Q: What does PBEsol give for Cr3Pt2N2 (P-3m1)?
A: The compression modulus is 321 GPa.

Task: estimate the r2SCAN+rVV10 result for Hg2CdS3 (Cc).
Answer: compression modulus 62 GPa

Task: estimate the r²SCAN result for LaIrO3 (Pnma).
Answer: compression modulus 202 GPa

Task: estimate the r²SCAN result for calcium monoaluminate (R-3m).
Answer: compression modulus 155 GPa

Q: What does r2SCAN+rVV10 give for CdBe3Se4 (Pmn21)?
A: The compression modulus is 73 GPa.

Q: What does r2SCAN+rVV10 give for V2Mo2O11 (P21/m)?
A: The compression modulus is 66 GPa.

Q: What does r²SCAN give for CsCu5AuP2 (P4/mmm)?
A: The compression modulus is 35 GPa.

Q: What does r²SCAN give for CsBe2ScAl6V2O18 (R-3m)?
A: The compression modulus is 59 GPa.

Task: estimate the r²SCAN result for ordered Ba0.5Sr0.5Rh2As2 (Cmmm).
Answer: compression modulus 82 GPa

Task: estimate the r²SCAN result for hydroxylherderite (CaBe(PO4)(OH)).
Answer: compression modulus 94 GPa

Q: What does r2SCAN+rVV10 give for Tl2ThTe3 (P63/mcm)?
A: The compression modulus is 31 GPa.

Task: estimate the r²SCAN result for NbVCo2Si2 (P-4m2).
Answer: compression modulus 206 GPa